formula & symmetry & theory & shear modulus [GPa] & modulus of elasticity in tension [GPa] \\
\hline
Ta3N & C2/c & DFT-r2SCAN & 114 & 299 \\